Computed values

At the PBE level, Ni substituting for Fe in C15 LuFe2 (Fd-3m) (1 in 16) shows a lattice constant a of 7.156 Å, a mean distance from the doped site to its 6 nearest neighbours of 2.563 Å and a change in volume per atom of 0.673 %.
At the PBE+D3(BJ) level, TaWS2Se2 (P3m1) shows a lattice constant a of 3.286 Å and a lattice constant c of 24.79 Å.
At the LDA level, PdTeSe (P3m1) shows a lattice constant a of 3.879 Å and a lattice constant c of 4.830 Å.
According to PBE, Al substituting for Mg in Mg2SiO4 (Fd-3m) (1 in 16) has a lattice constant a of 8.164 Å, a mean distance from the doped site to its 6 nearest neighbours of 1.979 Å and a change in volume per atom of 0.540 %.
At the PBEsol level, Ge7Si (Amm2) shows a lattice constant a of 3.999 Å, a lattice constant b of 7.996 Å and a lattice constant c of 11.29 Å.
According to r2SCAN, Mg4Ni3 (C2/m) has a lattice constant a of 9.812 Å, a lattice constant b of 4.227 Å, a lattice constant c of 5.898 Å, a density of 4.088 g/cm³, a mean distance to the nearest neighbour of 2.456 Å and a β of the conventional cell of 114.8 °.
According to PBE+D3(BJ), In6Se5S (Cm) has a lattice constant a of 16.70 Å, a lattice constant b of 4.013 Å, a lattice constant c of 12.42 Å, a density of 5.362 g/cm³, a mean distance to the nearest neighbour of 2.629 Å and a β of the conventional cell of 123.8 °.
At the PBE level, α-Ge3N4 shows a lattice constant a of 8.330 Å and a lattice constant c of 6.025 Å. Measurements on Ge3N4 (P31c) find a = 8.202, c = 5.941 Å (α).